RPBE//rev-vdW-DF2 predicts that the elementary step SiH₃CH₃* → SiH₂CH₃* + H* on CoSi(100) (Co/Si termination) precovered with 1.9 cyclopentadienyl (Cp) per nm² (surface cell area 1.56 nm²) has a reverse activation barrier from the separately adsorbed products of 0.37 eV and a transition-state energy referenced to the vapour-phase reactant of -0.27 eV.
ωB97X-D3(BJ) predicts that the product complex (PC) for the ligand exchange GaF₃(g) + Ga(CH₃)₃(g) → Ga(CH₃)F₂(g) + Ga(CH₃)₂F(g) (calculated as a singlet) has a Ga–F distance (bond formed in the reaction) of 1.99 Å and a Ga-F Mayer bond order (bond formed by the reaction) of 0.43.
HSE06 hybrid DFT predicts that a B substitutional on Si paired with a H interstitial defect (B_Si–Hᵢ) in hafnon (HfSiO₄) (charge -1, spin 1/2, about C1 symmetry, nucleus: Hf with 8 O at 2.10 to 2.35 Å, 3.41 Å from the atom with the most spin) (remark: this charge is never the stable one; the isotropic part lacks core polarization) has a principal component of A(¹⁷⁷Hf) with the smallest absolute value of 26.9 MHz, an intermediate-magnitude principal value of the ¹⁷⁷Hf hyperfine tensor of 27.2 MHz and a ¹⁷⁷Hf A-tensor eigenvalue of largest magnitude of 30.9 MHz.
r2SCAN+rVV10 gives the band of the Zr-O stretch of O bonded to two Hf and Zr (mixed with the skeletal bend at Hf bonded to Cl and six O; one mode per cell) at the reacting site after the step O-H* + ZrCl4 → O-ZrCl3* + HCl on hydroxylated m-HfO₂(1̄11) with 2.3 terminal and 2.3 bridging OH groups per nm² (cell area 1.3 nm²) (remark: not checked against measurements; the product may have lower forms) an IIR per cell (E ⊥ surface) of 100 km/mol.
r2SCAN-D4//ωB97X-D3(BJ) gives gaseous Mo(NH3) (name: amminemolybdenum) (remark: not checked against measurements) a VDE of the anionic complex of weakly interacting fragments of 0.47 eV.
r2SCAN+rVV10 predicts that the band of the Si-O stretch of OH bonded to Hf and Si (one mode per cell) at the reacting site before the step O-HfBr3* + H2S → O-HfBr2(SH)* + HBr (earlier: HfBr4 binds at O-H and loses Br as HBr) on α-cristobalite SiO2(101) with 4.9 single silanols per nm² (1.6 nm² cell) (remark: such values missed their lab check in r2SCAN+rVV10; less sure, as it couples to atoms that were held) has a ν̃_harm of 826 1/cm and a vibrational wavenumber in the harmonic approximation with hydrogen exchanged for deuterium of 808 1/cm.
PBEsol on r2SCAN geometries gives Ca in solid solution in Pd₂Si (#189) (chemical potentials bounded by the elemental phases or spontaneous vacancy formation, competing compounds not considered) (remark: the same calculation in r2SCAN missed its lab check; this route is in doubt) an activation energy for Pd-vacancy-mediated diffusion at equilibrium under Pd-rich conditions, referenced to the most stable site of 3.88 eV and a Si-rich equilibrium activation enthalpy of diffusion via V_Pd, with its most stable site as the zero of energy of 1.68 eV.
r2SCAN on an unrelaxed geometry taken from a crystal gives gaseous Co(C6H12N3OS)3 (C6H12N3OS has SMILES CN(C)C(=O)N=C([S-])N(C)C) (derived from the crystal (space group P21/c, 4 formula units per primitive cell)) a relative energy of the S = 1 state with respect to the S = 0 state of 100 kJ/mol and a relative energy of the S = 2 state with respect to the S = 0 state of 157 kJ/mol.
rev-vdW-DF2 with spin-orbit coupling gives a stack of two α-In₂Se₃-type In₂S₃ quintuple layers in the AbBcA BaCcB configuration with their tetrahedrally coordinated sides at the outer surfaces (with +4% biaxial strain applied, stacking notation starts at the bottom, capitals mark anions) (remark: not checked against measurements) a difference in mean electrostatic potential at the atomic sites (upper layer minus lower) of -6.9 mV.
PBEsol on HSE06 geometries predicts that a B substitutional on Ga paired with a Mn substitutional on Ga (BGa–MnGa) in alpha-GaN (charge -1, spin 5/2, about C1 symmetry, nucleus: Ga with 4 N at 1.90 to 1.96 Å, 3.24 Å from the atom with the most spin) (remark: the isotropic part lacks core polarization) has an A_iso(⁶⁹Ga) of 13.6 MHz and a dipolar hyperfine coupling T(⁶⁹Ga) (A∥ = A_iso + 2T) of 0.61 MHz.
DFT (PBEsol) gives argon solute at the Σ5 (310)[001] coincidence-site-lattice symmetric tilt boundary in bcc molybdenum (one segregated atom for every 0.78 nm² of boundary) (remark: the same calculation in r2SCAN missed its lab check) a ΔE_seg for the most stable segregation site, bulk Mo substitutional reference (negative = attractive) of -1.50 eV.
harmonic transition-state theory on optB88-vdW//rev-vdW-DF2 gives the decomposition of CH₃CH(CH₃)OH* into CH₃CH(CH₃)O* and H* over Ru(0001) with MeCp preadsorbed at 1.9 × 10¹⁴ cm⁻² (surface cell area 1.59 nm²) (remark: the same calculation in rev-vdW-DF2 missed its lab check on clean surfaces' barriers; any barrier to entering the layer is left out; may be too fast, as any rise to the separated fragments isn't counted) a base-10 logarithm of the reaction probability per incident gas molecule at 300 °C, if not blocked by the layer of -0.4.
ωB97M-V/SMD//B3LYP-D4 gives the third transition state in the aqueous cleavage of the Si-O bond of Si(OSiH3)(OH)F-OSiH3 (a cluster model of SiO2) by HF2⁻ with NH4⁺ (3 further explicit waters, etchant at 1 mol/L, its parts already together, associative path; at this point: Si-O breaks) a WBI(Si–O_leaving) of 0.21, an intrinsic atomic orbital (IAO) charge on the Si center of 2.00 e and an IAO partial charge of the leaving oxygen atom of -0.89 e.
r2SCAN meta-GGA predicts that an additional Ar atom in a-MoN (ensemble average over cells, no zero-point contribution) (remark: not checked against measurements; a saddle's energy may be too low, if the glass itself settled; leaves out a cell with no converged saddle; for H in metallic glasses such barriers are mostly above the measured ones; a learned potential made the glass) has an activation energy for argon permeation per atom, relative to the gas of 7.82 eV.
r2SCAN meta-GGA gives a Cl substitutional on O (ClO) in α-Al₂O₃ (#167) (spin magnetic moments of 1 and 0 μB in charge states 0 and -1, respectively) (remark: one charge is never the lowest (negative U); this method missed its lab check) an ε(0/-) − Ev of 6.61 eV and an Ec − ε(0/-) of 0.54 eV.
HSE06 on r2SCAN geometries predicts that an O atom (neighbours Ga at 1.85 Å (which has 3 O), Zn at 1.95 Å (4 O), In at 2.08 Å (5 O); 3.04 Å from the defect) at an O vacancy with one H 2.2 Å away (charge 0; as H on metal; the missing O was bonded to 2 In and 1 Ga; the metals nearest to the vacant site are Ga at 1.7 Å, In at 2.0 Å, In at 2.4 Å, Ga at 3.4 Å and Zn at 3.5 Å) in amorphous multicomponent oxide with In, Ga and Zn cations in a mole ratio of 3:1:2 (remark: a learned potential made the glass; this form is never the stable one in HSE06) has a s-projected atomic spin population (PAW sphere) of 0.006 electrons and an α minus β p-electron population in the atom's PAW sphere of 0.041 electrons.
LAK on r2SCAN geometries predicts that an O atom (bonded to 2 Ga and 1 Zn; to 2 Ga and 2 Zn without the defect; 3.46 Å from the defect) at an O vacancy with one H 3.9 Å away (charge -1; as H on metal; the missing O was bonded to 1 Ga and 3 Zn; the metals nearest to the vacant site are Zn at 1.5 Å, Zn at 1.6 Å, Zn at 1.8 Å, Zn at 2.0 Å and Zn at 3.3 Å) in amorphous Ga-Zn mixed oxide with a molar Ga-to-Zn ratio of 1:2 (remark: such values missed their lab check; a learned potential made the glass; metals trap two of the electrons, and in HSE06 such forms are almost never as stable as charge +1) has an electric quadrupole coupling constant C_Q of the O-17 nucleus of 4.49 MHz.
HSE06 hybrid DFT gives a Ge substitutional on Si paired with a H interstitial defect (Ge_Si–Hᵢ) in β-Si₃N₄ (total magnetic moment 1 μB for q = -2 and 0 μB for q = -3, metastable configuration at q = -3) (remark: it has rearranged away from the named sites; one charge is never the lowest (negative U); the pair isn't bound at some charges) an ε(2-/3-) − Ev of 5.75 eV and an Ec − ε(2-/3-) of 0.01 eV.
RPBE//rev-vdW-DF2 predicts that the N₂O* → N₂* + O* step on the (111) facet of Rh precovered with 1.3 hfac per nm² (1.57 nm² cell, hfac: hexafluoroacetylacetonate) (remark: not checked against measurements) has a ΔEr (each adsorbed species calculated separately) of -2.65 eV.
r2SCAN meta-GGA gives an O atom (bonded to 3 Ga; to 4 Ga without the defect; 2.25 Å from the defect) at an O vacancy (charge +2; the missing O was bonded to 3 Ga; nearest metals Ga at 2.0 Å, Ga at 2.1 Å, Ga at 2.7 Å, Ga at 2.7 Å and Zn at 3.2 Å) in amorphous Ga-Zn mixed oxide with a molar Ga-to-Zn ratio of 5:1 (remark: not checked against measurements; a learned potential made the glass; without the cell's charged background, about 0.2 eV higher per unit of positive charge; with the core hole its sign may differ) an initial-state O 1s core-level shift (CLS) from the mean O binding energy in the defect-free film of 0.69 eV and an initial-state O 1s core-level binding energy shift relative to the same atom in the defect-free structure of 0.40 eV.
HSE06 hybrid DFT predicts that an Al substitutional on Hf paired with a N substitutional on O (AlHf–NO) in HfZrO₄ (#7) (polar orthorhombic phase, Hf and Zr in alternate (001) planes, charge -1, spin 1/2, on the O site with 2 Hf and 1 Zr at a mean 2.11 Å, about C1 symmetry, nucleus: N with 1 Al at 1.97 Å, 1 Hf at 2.23 Å and 1 Zr at 2.25 Å, part of the defect and with the most spin) (remark: this charge is never the stable one) has an isotropic hyperfine parameter A_iso of ¹⁴N of 22.3 MHz, an axial part b of the ¹⁴N hyperfine interaction (A∥ = a_iso + 2b) of 37.8 MHz, a quadrupolar coupling constant CQ for nitrogen-14 of 5.72 MHz, an EFG asymmetry parameter η of 0.18, a local spin population from Voronoi analysis of 0.867 electrons and a s-projected spin magnetization within the atom's PAW sphere of 0.019 electrons.
RPBE//rev-vdW-DF2 gives detachment of the CCHCHCHCH ring from Ir(cyclo[CCHCHCHCH])* on Ir(100), with both the ring and Ir remaining adsorbed (remark: this method puts whole depositions too far uphill; an adsorbate's ring lies on the surface, and has nearly left its metal) a ΔEr (each adsorbed species calculated separately) of 0.14 eV.
HSE06 hybrid DFT gives a Mo interstitial defect (Moᵢ) in CdI2-type HfS₂ (remark: a lower state may be missing; a less sure level; may be too deep; less sure for a partly filled d or f shell; this method missed its lab check) an Ec − ε(2+/+) of 0.18 eV.
HSE06-D3(BJ)//r2SCAN+rVV10 gives the etch step *Ti + *OH + HF(g) + HF(g) → *Ti-F + HF(g) + H2O(g) (HF turning OH into H2O, with a second HF as the proton's relay, with its F going to Ti) on hydroxylated tetragonal SrTiO₃(001) with SrO termination (OH bridging two Sr: 3.3 nm⁻², lattice OH: 3.3 nm⁻²) (1.21 nm² surface cell) (remark: not checked against measurements; the surface is metastable, as it has a lower form) an energy of the separated products relative to the separated reactants of -0.22 eV.
r2SCAN meta-GGA predicts that an O atom (bonded to 2 In and 1 Zn; 2.65 Å from the defect) at an O vacancy with one H 2.2 Å away (charge -1; as H on metal; the missing O was bonded to 1 In, 1 Ga and 2 Zn; the metals nearest to the vacant site are Zn at 1.4 Å, Ga at 1.5 Å, Zn at 2.0 Å, In at 2.4 Å and Zn at 3.4 Å) in amorphous multicomponent oxide with In, Ga and Zn cations in a mole ratio of 4:2:3 (remark: such values missed their lab check; a learned potential made the glass; it may ionize in a larger cell; metals trap two of the electrons, and in HSE06 such forms are almost never as stable as charge +1) has an electric quadrupole coupling constant C_Q of the O-17 nucleus of 5.98 MHz and an EFG asymmetry parameter η of 0.70.
r2SCAN meta-GGA predicts that an O atom (bonded to 2 Ga and 1 Zn; 3.50 Å from the defect) at an O vacancy (charge +2; the missing O was bonded to 1 Ga and 3 Zn; nearest metals Ga at 2.1 Å, Zn at 2.2 Å, Zn at 2.3 Å, Zn at 2.4 Å and Zn at 3.7 Å) in amorphous Ga-Zn mixed oxide with a molar Ga-to-Zn ratio of 1:1 (remark: such values missed their lab check; a learned potential made the glass; the sign means little, as η is near 1) has an electric quadrupole coupling constant C_Q of the O-17 nucleus of -3.93 MHz and an EFG asymmetry parameter η of 0.99.
rev-vdW-DF2//r2SCAN+rVV10 predicts that the reaction O-ZnMe* + H2O → O-Zn(OH)* + CH4 (co-reactant's ligand exchange; following O-H* + ZnMe2 → O-ZnMe* + CH4; the grafted Zn is bonded to one O and one OH of the surface) on bixbyite-structure In₂O₃(111) surface hydroxylated with 3.4 bridge-bonded OH per nm² (1.78 nm² surface cell) (remark: not checked against measurements) has a pre-reaction adsorption energy, negative when bound of -0.95 eV, a reaction energy with both reactants and products at infinite separation of -0.21 eV, an energy of the separated products relative to the separated reactants, at the best site found of -0.61 eV, a reaction energy excluding product desorption (separated reactants to adsorbed products) of -0.44 eV and an E_des (product) of 0.23 eV.
RPBE ΔSCF on r2SCAN+rVV10 geometries predicts that a surface Co atom (bonded to 9 Co, and to O of the adsorbate; 0.1 Å above the adsorbate-free surface's top heavy atom) beside intact adsorbed H2O2 on clean Co(0001) (adsorption density 1.19 nm⁻²) (remark: at best metastable, as a reacted form is lower; about the mean of a spin-split line) has a Co 2p3/2 chemical shift referenced to the substrate's own Co 2p3/2 line of -0.11 eV.
DD-PBE0 on HSE06 geometries gives Ge on Si's site next to Se on Si's site in diamond cubic Si (Fd-3m) (charge +1, spin 1/2, about C3v symmetry, nucleus: Si with 4 Si at 2.35 to 2.36 Å, 5.78 Å from the atom with the most spin, mean of 3 alike) (remark: probably depends on the cell's size) a local spin population from Voronoi analysis of 0.007 electrons.
r2SCAN meta-GGA predicts that an O atom (bonded to 3 In; to 3 In and 1 Zn without the defect; 3.12 Å from the defect) at an O vacancy (charge +2; the missing O was bonded to 3 In; nearest metals In at 2.2 Å, In at 2.4 Å, In at 2.7 Å, Zn at 2.9 Å and In at 3.4 Å) in amorphous In-Zn oxide (In:Zn = 5:1) (remark: such values missed their lab check; a learned potential made the glass; the sign means little, as η is near 1) has an electric quadrupole coupling constant C_Q of the O-17 nucleus of -4.17 MHz and an EFG asymmetry parameter η of 0.96.
r2SCAN on HSE06 geometries predicts that a B-on-N antisite paired with a B-on-N antisite (BN–BN) in hexagonal BN (at the measured lattice, charge -1, spin 1/2, about Cs symmetry, nucleus: B with 2 N at 1.43 to 1.44 Å and 1 B at 1.60 Å, 1.6 Å from the atom with the most spin, mean of 2 alike) has a nuclear quadrupole coupling constant of ¹¹B of 4.23 MHz and a local spin population from Voronoi analysis of 0.068 electrons.
HSE06 ΔSCF on r2SCAN+rVV10 geometries gives a surface Al atom (bonded to 3 N, and to O of the adsorbate; level with the adsorbate-free surface's top heavy atom; Al-N 1.78 to 1.90 Å, Al-adsorbate O 1.87 Å; one of 2 alike) beside reacted dicobalt hexacarbonyl tert-butylacetylene (rearranged) on bare AlN(10-10) (coverage 0.59 per nm²) (remark: its lab check passed, but had no case like this; other products may be lower) an Al 2p3/2 chemical shift referenced to the substrate's own Al 2p3/2 line of 0.32 eV.